Simulation summary

amorphous oxide with a metal composition of In:Ga:Zn = 4:1:1, In atom (bonded to 4 O; to 5 O without the defect; 2.02 Å from the defect) at an O vacancy (charge 0; the missing O was bonded to 4 In; nearest metals In at 1.6 Å, In at 1.9 Å, In at 2.0 Å, In at 2.7 Å and In at 3.6 Å) / r²SCAN (remark: not checked against measurements; a learned potential made the glass; with the core hole its sign may differ) / ΔE_B(In 1s, initial state) with respect to the pristine-film In average 0.72 eV / defect-induced initial-state shift in the In 1s binding energy of the same atom 0.52 eV
amorphous In-Ga oxide (In:Ga = 3:1), In atom (bonded to 5 O; to 6 O without the defect; 2.51 Å from the defect) at an O vacancy (charge +2; the missing O was bonded to 4 In; nearest metals In at 2.5 Å, In at 2.6 Å, In at 2.7 Å, In at 2.8 Å and Ga at 2.9 Å) / r²SCAN (remark: not checked against measurements; a learned potential made the glass; without the cell's charged background, about 0.2 eV higher per unit of positive charge; with the core hole its sign may differ) / ΔE_B(In 1s, initial state) with respect to the pristine-film In average 0.16 eV / defect-induced initial-state shift in the In 1s binding energy of the same atom 0.31 eV